Computed values

Crystal, Space group, Theory, Enthalpy of formation [eV/atom]
ScTiSnC, P63mc, r²SCAN, -0.79
RbEuCl3, R3c, r²SCAN+rVV10, -2.58
La4OsPtBr2, P2/m, r²SCAN+rVV10, -1.25
YRu4P2, P42/mnm, r²SCAN, -0.76